Crystal & Symmetry & Method & ⟨d⟩ from the Ca site to its 7 NNs [Å] \\
\hline
CaTeO3 & P21/m & DFT (PBEsol) & 2.530 \\